- V2Mn5Co2Ga3 (I4mm): r²SCAN bulk modulus 114 GPa
- CuAlTe2 (Pmc21): r2SCAN+rVV10 density 5.31 g/cm³, energy above competing phases 11 meV/atom, cohesive energy 3.59 eV/atom; vs experiment: CuAlTe2 (chalcopyrite, I-42d): density = 5.5 g/cm³
- MgPb3S4 (I-43m, No. 217): r²SCAN density 6.55 g/cm³, energy above competing phases 56 meV/atom, cohesive energy 3.61 eV/atom
- Sn3CoF3 (R3m, No. 160): r2SCAN+rVV10 formation energy -1.57 eV/atom
- Mg3Ta6O11 (P-3m1), (0001) surface: r²SCAN surface energy 1.57 J/m2
- HgPd5S (P4/mmm, No. 123): r2SCAN, from the optical spectrum plasma energy of the free electrons 3.05 eV
- HfDy16CaSe8S19 (Cm, No. 8), gap: G0W0, wavelength: 589, thickness: 500: an independent-particle absorption spectrum (r2SCAN, shifted to G0W0's gap) (remark: 4f levels left out) computed height of the onset of absorption above the band gap 0.93 eV, refractive index at 589 nm 2.45, birefringence at 589 nm 0.177
- GaMgF3 (R3m, No. 160): r2SCAN+rVV10 formation energy -2.92 eV/atom
- TmHO (P21/c), temperature: 300, mass of: O, mass: 24.0: Boltzmann equation in r2SCAN, with O's mass set to 24 share of the lattice thermal conductivity that is tunnelling between modes at 300 K by the Boltzmann equation in r2SCAN, with one element's mass changed 1.09 %, share of the heat-carrying phonons' scattering that is by four-phonon collisions at 300 K by the Boltzmann equation in r2SCAN, with one element's mass changed 3.0 %, free path beyond which half of the heat is carried at 300 K by the Boltzmann equation in r2SCAN, with one element's mass changed 112.6 nm, lattice thermal conductivity along a at 300 K by the Boltzmann equation in r2SCAN, with one element's mass changed 13.51 W/(m K), lattice thermal conductivity along b at 300 K by the Boltzmann equation in r2SCAN, with one element's mass changed 22.65 W/(m K), lattice thermal conductivity along c at 300 K by the Boltzmann equation in r2SCAN, with one element's mass changed 26.51 W/(m K)
- GaIn2NaSe3 (Pnnm, No. 58): HSE06+D3 computed least direct gap 1.44 eV, computed band gap with spin-orbit coupling 1.36 eV, density 5.48 g/cm³, energy above competing phases 21 meV/atom
- NF3 (I23): HSE06 computed band gap 9.08 eV
- SrSbSe2F (P4/nmm, No. 129): vdW-DF-cx formation energy -1.76 eV/atom
- BiCs2Te2I (P-3m1, No. 164): HSE06 computed least direct gap 1.81 eV, computed band gap with spin-orbit coupling 0.84 eV
- chromium monotelluride (R-3m, No. 166): PBEsol phonon-limited resistivity at 300 K along the best direction 33.89 μΩ cm, mean spin polarisation of a current that phonons alone scatter 6 %, size of the mean spin polarisation of a current that phonons alone scatter 6 %, largest spin polarisation along any direction of a current that phonons alone scatter 71 %
- Tm6SeO12 (R-3, No. 148): HSE06 (remark: 4f moments left out) net magnetic moment 0.00 μB/atom
- Ca7Si2Bi2 (R-3m, No. 166), temperature: 900, bands: hse06, carriers: holes, doping: 19: phonons at Γ and the response to a field (r2SCAN) static permittivity, as AMSET was given it 15.2, polar phonon's effective energy 27 meV
- Sn9TiZr6Ca16N32 (C2/m, No. 12): r²SCAN volume 13.1 Å³/atom
- Ta3RuSe8 (Imm2, No. 44): r2SCAN, from the Fermi surface mean plasma frequency 2.10 eV
- Be5Ni3Co (I4mm, No. 107): r²SCAN phonon-limited resistivity at 300 K 9.0 μΩ cm
- Ga2CaN2 (R-3m, No. 166), temperature: 300: Boltzmann equation in PBEsol mean lattice thermal conductivity at 300 K by the Boltzmann equation in PBEsol 21.25 W/(m K), lattice thermal conductivity in its worst direction at 300 K by the Boltzmann equation in PBEsol 19.14 W/(m K), ratio of the best direction's lattice thermal conductivity to the worst's at 300 K by the Boltzmann equation in PBEsol 1.17, mean width of the phonons, as a share of their frequency, at 300 K by the Boltzmann equation in PBEsol 1.26 %, share of the lattice thermal conductivity that is tunnelling between modes at 300 K by the Boltzmann equation in PBEsol 0.81 %
- Ga2Ge3O9 (Cm, No. 8), temperature: 300: HSE06 lattice thermal conductivity in its best direction at 300 K by the Boltzmann equation in HSE06 31.57 W/(m K), mean lattice thermal conductivity with one isotope of each element at 300 K by the Boltzmann equation in HSE06 19.45 W/(m K), share of the heat-carrying phonons' scattering that is by four-phonon collisions at 300 K by the Boltzmann equation in HSE06 4.1 %, free path beyond which half of the heat is carried at 300 K by the Boltzmann equation in HSE06 57.1 nm, lattice thermal conductivity along a at 300 K by the Boltzmann equation in HSE06 10.13 W/(m K), lattice thermal conductivity along b at 300 K by the Boltzmann equation in HSE06 31.57 W/(m K)
- ZrY5N4F4 (R-3m, No. 166): r2SCAN+D4 volume 13.7 Å³/atom
- Zn2CdMg2Se5 (Imm2, No. 44): r2SCAN+rVV10 lattice thermal conductivity along a at 300 K by the Boltzmann equation in r2SCAN 7.97 W/(m K), lattice thermal conductivity along b at 300 K by the Boltzmann equation in r2SCAN 4.89 W/(m K), lattice thermal conductivity along c at 300 K by the Boltzmann equation in r2SCAN 6.56 W/(m K), free path beyond which half of the heat is carried at 300 K by the Boltzmann equation in r2SCAN 101.6 nm, mean lattice thermal conductivity with one isotope of each element at 300 K by the Boltzmann equation in r2SCAN 6.69 W/(m K), share of the heat-carrying phonons' scattering that is by four-phonon collisions at 300 K by the Boltzmann equation in r2SCAN 15.5 %
- In2O3 (Pbcn): r²SCAN formation energy -1.81 eV/atom; vs experiment: In2O3 (Ia-3): formation enthalpy = -925.27 kJ/mol, or -1.918 eV/atom (298 K)
- Ir3Li4F (P6_3/mmc, No. 194): r2SCAN+rVV10 net magnetic moment 0.00 μB/atom
- KCuCdTe2 (Pnma): r²SCAN volume 28.8 Å³/atom
- WCrO4 (P-1, No. 2): Boltzmann equation in r2SCAN (remark: without scattering by spins) ratio of the best direction's lattice thermal conductivity to the worst's at 300 K by the Boltzmann equation in r2SCAN 1.24, lattice thermal conductivity in its worst direction at 300 K by the Boltzmann equation in r2SCAN 20.91 W/(m K), mean lattice thermal conductivity in r2SCAN at 300 K 23.8 W/(m K)
- rubidium tantalate (Pm-3m, No. 221): r²SCAN density 7.96 g/cm³, energy above competing phases 24 meV/atom, cohesive energy 6.25 eV/atom
- TaV3O10 (P4/n): r2SCAN+rVV10 density 4.81 g/cm³, energy above competing phases 25 meV/atom, cohesive energy 6.33 eV/atom
- B1 cerium monosulfide (100) surface: r²SCAN surface energy 0.74 J/m2
- La5Sr3Li3O12 (Pm, No. 6): HSE06 formation energy -2.98 eV/atom
- Pd3Mn (P6_3/mmc, No. 194): r²SCAN formation energy -0.34 eV/atom